Calculated properties

bare amorphous InGaZnO4, etch step *In + *OH + HBr(g) → *In-Br + H2O(g) (HBr turning OH into H2O, with its Br going to In; once the site has reacted with 1 HBr), 1.16 nm² cell; HSE06-D3(BJ)//r2SCAN+rVV10 (remark: not checked against measurements; a higher saddle may lie on the way; one patch of a glass that a learned potential made; other bonds change too; the path doesn't form the gaseous product; the reference surface relaxed to a lower form); largest cumulative energy rise from any state to a later one on the reaction and desorption pathway: 1.24 eV
near-surface diffusion of F deeper into Si/Ti-terminated TiSi(210), axes b < c < a, the most weakly bound atom of an adsorbed layer of 5.1 F atoms/nm² (5 per cell), with the others left on the surface, from its most stable site on the surface to that up to 2.15 Å deep; RPBE on rescaled rev-vdW-DF2 geometries (remark: not checked against measurements); ZPE-uncorrected overall barrier: 2.32 eV
Ga2O3(010) (β phase) with a hydroxylated surface of 5.8 terminal and 5.8 bridging OH per square nanometre, etch step *Ga + *OH + HCl(g) + H2O(g) → *Ga-Cl + H2O(g) + H2O(g) (HCl turning OH into H2O, with H2O as the proton's relay), simulation box with 1.37 nm² in-plane area; HSE06-D3(BJ)//r2SCAN+rVV10 (remark: not checked against measurements; a better way to the gas may need less; no saddle was found; the barrier from the intact adsorbed state is unknown); max(E_later − E_earlier) over all pairs of states on the reaction pathway, desorption included: 1.88 eV
m-HfO2(-111) surface with mixed hydroxylation, 2.3 bridging and 2.3 terminal OH per nm², reaction O-H* + Ta(NtBu)(NEt2)3 → O-Ta(NtBu)(NEt2)2* + HNEt2 (first ligand exchange), slab model with a 1.31 nm² lateral cell; rev-vdW-DF2//r2SCAN+rVV10 (remark: r2SCAN+rVV10 missed its lab check on barriers; the path ends above the lowest product, and the step's own rise may be far lower); max(E_j − E_i) over all states i and later states j of the reaction path, including the desorbed state: 1.03 eV
(2×1) dimer reconstruction of silicon (100) bearing one chemisorbed hydrogen atom on each dimer atom, reaction Si-H* + Zr(NEtMe)4 → Si-NEtMe* + ZrH(NEtMe)3 (ligand's swap with surface hydrogen), simulation box cross-sectional area: 1.18 nm2; r2SCAN+rVV10 (remark: not checked against measurements; the saddle covers only part of the step); overall barrier E_b (biggest climb from any state to a downstream state, up to and including desorption): 1.30 eV
α-AlF3(01-12) (CN = 5 site), ligand transfer F* + AlCl(CH3)2 → Cl* + AlF(CH3)2, which hands Cl to a top Al atom (originally bonded to 5 F; already with 1 Cl in place of as many F), periodic surface cell, 1.92 nm² in area; r2SCAN+rVV10 (remark: this method missed its lab check on barriers; a lower path may exist; a more strongly bound state lies off this path; other bonds change too; the ligand ends on another atom; the products lie above the transition state; the saddle covers only part of the step; the saddle may be that of another motion); largest cumulative energy rise from any state to a later one on the reaction and desorption pathway: 2.17 eV
inward diffusion of O at the Si-terminated (021) facet of C49-TiSi2, axes a < c < b, the most weakly bound atom of an adsorbed layer of 4.9 O atoms/nm² (4 per cell), with the others left on the surface, from its most stable site up to 2.37 Å deep to that 2.37 to 4.73 Å deep; rev-vdW-DF2 (remark: not checked against measurements; the real surface would probably be partly covered by its own adatoms); ZPE-uncorrected overall barrier: 1.71 eV; change in the energy barrier on including zero-point energy: -0.01 eV; rate prefactor ν at 300 °C: 5.1e+12 s⁻¹
inward diffusion of Si at the stepped Mo(321) surface, 1.8 Si atoms/nm², from its most stable site on the surface to that 2.15 to 4.3 Å deep; rev-vdW-DF2 (remark: not checked against measurements; a whole plane shifted sideways, so it may depend on the slab's size; a lower route may have been missed; the saddle leads to a state with a displaced host atom); ZPE-uncorrected overall barrier: 6.85 eV; change in the energy barrier on including zero-point energy: 0.02 eV; rate prefactor ν at 300 °C: 1.9e+12 s⁻¹
near-surface F diffusion into the Si-terminated (112) slab of tetragonal WSi2, adsorbed fluorine at 4.8 atoms per nm² (4 per cell), only the most loosely bound atom leaving the adlayer, from its most favorable surface site to its most favorable site at most 2.15 Å below the surface; r2SCAN+rVV10 on rescaled rev-vdW-DF2 geometries (remark: not checked against measurements; the saddle leads to a state with another adatom moved); ZPE-uncorrected overall barrier: 5.29 eV
α-cristobalite SiO2(101) with 4.9 single silanols per nm², reaction O-H* + Mn(EtCp)2 → O-Mn(EtCp)* + EtCpH (first ligand exchange), 1.63 nm² cell; rev-vdW-DF2//r2SCAN+rVV10 (remark: r2SCAN+rVV10 missed its lab check on barriers; a higher saddle may lie on the way; a spin crossing wasn't calculated; the path ends above the lowest product, and the step's own rise may be far lower); max(E_j − E_i) over all states i and later states j of the reaction path, including the desorbed state: 1.76 eV
inward diffusion of C at the Al/Ru-terminated RuAl(110) surface, 1.3 C atoms/nm², from its most stable site on the surface to that up to 2.15 Å deep; rev-vdW-DF2 (remark: not checked against measurements); ZPE-uncorrected overall barrier: 1.15 eV; change in the energy barrier on including zero-point energy: 0 eV; rate prefactor ν at 300 °C: 3.1e+12 s⁻¹
inward diffusive transport of nitrogen at the stepped (211)-oriented Ir surface, adsorbed nitrogen at 9.6 atoms per nm² (7 per cell), only the most loosely bound atom leaving the adlayer, from its most favorable surface site to its most favorable site at most 2.15 Å below the surface; r2SCAN+rVV10 on rescaled rev-vdW-DF2 geometries (remark: not checked against measurements; metastable, as a structure with two adatoms bonded lies lower); ZPE-uncorrected overall barrier: 1.60 eV
diffusion of subsurface F toward the Si-terminated NiSi2(111) surface, least tightly bound of 3 adsorbed F per cell (5.9 per nm²), returning to its most stable surface site from its most stable site up to 2.58 Å below, with the others kept on the surface; r2SCAN+rVV10 on rescaled rev-vdW-DF2 geometries (remark: not checked against measurements; a whole plane shifted sideways, so it may depend on the slab's size; the saddle leads to a state with another adatom moved); ZPE-uncorrected overall barrier: 1.11 eV
non-crystalline HfOF2, ligand transfer F* + BCl3 → Cl* + BFCl2, which hands Cl to a top Hf atom (originally bonded to 6 F), periodic surface cell, 1.39 nm² in area; RPBE//r2SCAN+rVV10 (remark: r2SCAN+rVV10 missed its lab check on barriers; a lower path may exist; a more strongly bound state lies off this path; one site of one small amorphous model; the barrier may be largely the molecule's release from another site); largest cumulative energy rise from any state to a later one on the reaction and desorption pathway: 0.64 eV
Ge(111) with one H on each top Ge atom, etch step (*Ge)SiCl3 + H(g) → *Ge• + SiHCl3(g) (H• breaking the last Si-Ge back bond, from the Si side), periodic surface cell, 1.25 nm² in area; HSE06-D3(BJ)//r2SCAN+rVV10 with a ωB97M-V cluster correction (remark: r2SCAN+rVV10 missed its lab check on barriers; no saddle was found; semilocal DFT tends to lower or remove radicals' barriers); largest cumulative energy rise from any state to a later one on the reaction and desorption pathway: 0.43 eV
inward diffusion of O at the stepped Ru(10-15) surface, the most weakly bound atom of an adsorbed layer of 14.8 O atoms/nm² (15 per cell), with the others left on the surface, from its most stable site up to 2.15 Å deep to that 2.15 to 4.3 Å deep; RPBE on rescaled rev-vdW-DF2 geometries (remark: not checked against measurements); ZPE-uncorrected overall barrier: 2.42 eV
LiF(100), ligand transfer F* + Si(CH3)4 → CH3* + SiF(CH3)3, which hands CH3 to a top Li atom (originally bonded to 5 F), 1.18 nm² cell; ωB97M-V//r2SCAN+rVV10 (remark: r2SCAN+rVV10 missed its lab check on barriers; a lower path may exist; includes a rearrangement after desorption); largest cumulative energy rise from any state to a later one on the reaction and desorption pathway: 2.93 eV
hydroxylated hexagonal La2O3(0001), with 10.0 OH per nm², reaction O-La(iPrCp)2* + H2O → O-La(iPrCp)(OH)* + iPrCpH (co-reactant's ligand exchange; following O-H* + La(iPrCp)3 → O-La(iPrCp)2* + iPrCpH; the grafted La is bonded to one O and two OH of the surface), 1.20 nm² cell; rev-vdW-DF2//r2SCAN+rVV10 (remark: r2SCAN+rVV10 missed its lab check on barriers; the barrier may be largely the molecule's release from another site; the path ends above the lowest product, and the step's own rise may be far lower); max(E_j − E_i) over all states i and later states j of the reaction path, including the desorbed state: 1.46 eV
fluorinated wurtzite ZnO(10-10), with 11.9 F per nm², ligand transfer F* + Ga(CH3)3 → CH3* + GaF(CH3)2, which hands CH3 to a top Zn atom (originally bonded to 4 F and 1 O), 1.34 nm² cell; rev-vdW-DF2//r2SCAN+rVV10 (remark: r2SCAN+rVV10 missed its lab check on barriers; a higher saddle may lie on the way; a lower path may exist; a more strongly bound state lies off this path; the barrier may be largely the molecule's release from another site; the surface is metastable, as it has a lower form); largest cumulative energy rise from any state to a later one on the reaction and desorption pathway: 1.15 eV
CuCl(110), ligand transfer Cl* + HI → I* + HCl, which hands I to a top Cu atom (originally bonded to 3 Cl), 1.60 nm² cell; RPBE//r2SCAN+rVV10 (remark: r2SCAN+rVV10 missed its lab check on barriers; a lower path may exist; includes a rearrangement after desorption; the whole slab distorted, so it may not be the real surface); largest cumulative energy rise from any state to a later one on the reaction and desorption pathway: 0.35 eV
non-crystalline GaF3, ligand transfer F* + Sn(acac)2 → acac* + SnF(acac), which hands acac to a top Ga atom (originally bonded to 5 F), periodic surface cell, 1.39 nm² in area; r2SCAN+rVV10 (remark: this method missed its lab check on barriers; a lower path may exist; a more strongly bound state lies off this path; one site of one small amorphous model); largest cumulative energy rise from any state to a later one on the reaction and desorption pathway: 1.13 eV
Pd(111) with 1.0×10¹⁴ cm⁻² F adsorbed on the terrace, etch step *PdF + *F → PdF2(g) (the Pd is an adatom, and takes F from the terrace), periodic surface cell, 1.05 nm² in area; rev-vdW-DF2//r2SCAN+rVV10 (remark: not checked against measurements; its electronic state is in doubt; the open-shell product is less sure; the saddle may be that of another motion); largest cumulative energy rise from any state to a later one on the reaction and desorption pathway: 3.06 eV
inward diffusion of N at the Si-terminated NbSi2(10-12) surface, 1.0 N atoms/nm², from its most stable site on the surface to that up to 2.15 Å deep; rev-vdW-DF2 (remark: not checked against measurements); ZPE-uncorrected overall barrier: 1.88 eV; change in the energy barrier on including zero-point energy: -0.03 eV; rate prefactor ν at 300 °C: 8.3e+12 s⁻¹
inward diffusion of B at the Al/Co-terminated CoAl(110) surface, 1.5 B atoms/nm², from its most stable site on the surface to that up to 2.15 Å deep; RPBE on rescaled rev-vdW-DF2 geometries (remark: not checked against measurements); ZPE-uncorrected overall barrier: 1.49 eV